## triclinic K2B2S7 [P-1], barium-on-potassium substitution (Ba_K), site fraction 1/8
GGA-PBEsol results
substitution energy E_sub: -0.87 eV

## tetragonal Pt3TaMg2 [P4/mmm], cadmium-on-magnesium substitution (Cd_Mg), site fraction 1/8
PET-OMat-S (machine-learned potential) results
substitution energy E_sub: 0.93 eV

## trigonal FeZr6As2 [P31m], germanium-on-arsenic substitution (Ge_As), site fraction 1/6
r²SCAN results
substitution energy E_sub: 0.94 eV

## hexagonal MoTiCN [P6_3mc], sulfur-on-nitrogen substitution (S_N), site fraction 1/8
r²SCAN results
remark: doubtful
substitution energy E_sub: 0.68 eV

## Hf2VTe6 [P-1], Fe substituting for V, 1 in 4
HSE results
remark: doubtful: it includes the strain energy of another functional's geometry
substitution energy E_sub: 1.89 eV

## tetragonal NiCoCa2N2 [P4_2/mnm], carbon-on-nitrogen substitution (C_N), site fraction 1/8
r²SCAN results
substitution energy E_sub: 1.99 eV

## CdZnSSe [Pmm2], B on the Zn site (site 2 of 3), 1/6 substitution
HSE results
remark: doubtful: it includes the strain energy of another functional's geometry
substitution energy E_sub: 3.51 eV

## cubic BiSnAg [F-43m], calcium-on-silver substitution (Ca_Ag), site fraction 1/8
HSE results
remark: doubtful: it includes the strain energy of another functional's geometry
substitution energy E_sub: -0.74 eV

## hexagonal Mg3Ca [P6_3/mmc], hafnium-on-calcium substitution (Hf_Ca), site fraction 1/12
optB88-vdW results
remark: doubtful: it includes the strain energy of another functional's geometry
substitution energy E_sub: 1.13 eV

## Ru7B3 [P63mc], N substituting for B, 1 in 12
MACE-MPA-0 (machine-learned potential) results
substitution energy E_sub: 1.72 eV

## tetragonal PbSe2 [I4/mcm], bismuth-on-selenium substitution (Bi_Se), site fraction 1/16
DFT-LDA results
remark: doubtful: it includes the strain energy of another functional's geometry
substitution energy E_sub: 0.94 eV

## rhombohedral Sn4PdIr2 [R-3m], cadmium-on-tin substitution (Cd_Sn) (6-fold site), site fraction 1/16
GGA-PBEsol results
substitution energy E_sub: 0.95 eV